DFT results

solid Si2H6S (SMILES [SiH3]S[SiH3]), molecular crystal, space group Pbcn, 8 formula units per primitive cell | rev-vdW-DF2 (remark: this method missed its lab check on differences between like compounds; probably too high, as the crystal has no thermal expansion or disorder) | S_gas − S_solid at 298 K and 1 bar: 178 J/(mol K)
gaseous Ge(hmds), name: (bis(trimethylsilyl)amido)germanium | binary-encounter-Bethe (BEB) theory on Hartree-Fock orbitals with an ωB97M-V threshold (remark: not checked against measurements) | maximum total ionisation cross section by electron impact: 29.1 Å² | electron impact energy at maximum σ_ion: 68 eV
ordered Hf0.5Zr0.5O2 in No. 2, Si_Zr, ordered alloy | r²SCAN with HSE06 band edges (remark: the host's gap may be too narrow) | E(-/2-) - E_VBM: 4.93 eV | E_CBM - E(-/2-): 0.45 eV
beta-Si3N4 in P63/m, Ge on Si's site, neutral, 1e20 defects/cm³, averaged over directions | PBEsol (partly with r²SCAN force constants) + T-matrix and Boltzmann transport (remark: the same calculation in r2SCAN missed its lab check; this method makes the pure crystal's conductivity far too high; a defect's relative effect may be much too large) | relative lowering of the 300 K lattice thermal conductivity: 46 %
rhodium cluster (n = 4) on a bare MgO(100) substrate, best structure from the search, no reaction with the substrate | r²SCAN+rVV10 (remark: this method missed its lab check) | energy released per atom when isolated adatoms aggregate into the cluster (positive if exothermic): 1.61 eV | energy to remove one atom from the cluster as an isolated adatom: 2.53 eV | energy per atom above the bulk-metal reference: 2.66 eV | E_b = (E_slab + n E_atom − E_cluster/slab)/n: 3.13 eV | E_2 + E_2 − E_N (adsorbed clusters, N the total number of atoms): 2.86 eV
hafnon (hafnium silicate), B_O | DD-RSH-CAM | nearest-neighbour distance d_NN of B (neighbour: O), charge +5: 1.45 Å | B off-site displacement, q = +5: 1.85 Å | nearest-neighbour distance d_NN of B (neighbour: O), charge +3: 1.46 Å | B off-site displacement, q = +3: 1.83 Å | nearest-neighbour distance d_NN of B (neighbour: O), charge +2: 1.49 Å | B off-site displacement, q = +2: 1.47 Å
(001)-oriented anatase TiO2/SiO2 superlattice, C2 phase, 3/1 stacking of cation planes, no applied stress | PBEsol (remark: not checked against measurements) | lowest Γ-point optical phonon frequency (24-atom cell, no LO-TO splitting): 96 1/cm | max. optical phonon freq. at Γ (24-atom cell, no NAC): 842 1/cm
[B(C2O4)(OH)(H2O)] dissolved in water, tetrahedral, singlet, ligand bound by 2 carboxyl O; ligand, in any protonation state: oxalate | B3LYP-D4/C-PCM with no outer waters | shortest distance from B to a coordinated carboxyl O atom: 1.483 Å | longest B–O(carboxyl) bond length: 1.489 Å | B–O_OH distance: 1.387 Å | B–O(H2O) bond length: 1.563 Å
hcp Pb in P63/mmc, (11-20) top surface, current in that plane and perpendicular to [0001], single crystal with fully diffuse surfaces | r²SCAN + a Boltzmann size-effect model (remark: the phonons aren't converged; the lattice has imaginary phonons at 295 K in one or more functionals) | resistivity at 295 K for a film thickness of 5 nm: 35.2 μΩ-cm | resistivity at 295 K for a film thickness of 10 nm: 31.4 μΩ-cm | resistivity at 295 K for a film thickness of 20 nm: 29.4 μΩ-cm
alumina, primary knock-on oxygen atom, corundum structure, PKA coordinated by 4 Al, 190-atom supercell, T = 0 K, recoil direction about 3° from [-1010] and 48° from the direction to a bonded neighbor, impact parameter 0.1 Å with the O atom 2.5 Å ahead | r²SCAN molecular dynamics (remark: this method missed its lab check in oxides; the damage healed quickly in one run near room temperature; from the kinematics of one head-on collision with a free atom) | kinematic threshold energy E_th of incident H ions for any lasting lattice damage: 96.8 eV | kinematic threshold energy E_th of incident He ions for any lasting lattice damage: 33.7 eV | kinematic threshold energy E_th of incident B ions for any lasting lattice damage: 22.4 eV | kinematic threshold energy E_th of incident F ions for any lasting lattice damage: 21.8 eV | kinematic threshold energy E_th of incident Ar ions for any lasting lattice damage: 26.4 eV | kinematic threshold energy E_th of incident As ions for any lasting lattice damage: 37.2 eV
the gas-phase dissociative electron attachment e⁻ + SiF(NH3) → Si(NH3) + F⁻ | PBE0-D3(BJ)//ωB97X-D3(BJ) (remark: not checked against measurements) | thermochemical threshold at 0 K: 2.52 eV
zincblende indium phosphide, substitutional vanadium on the In site, charge state 0, 2 unpaired spins | r²SCAN + T-matrix and Boltzmann transport (remark: this method missed its lab check; leaves out scattering by the defect's spin or reorientation) | defect density required to reduce the lattice thermal conductivity by 10% at room temperature: 8.6e+18 cm⁻³ | defect density required to reduce the lattice thermal conductivity by 50% at room temperature: 1.2e+20 cm⁻³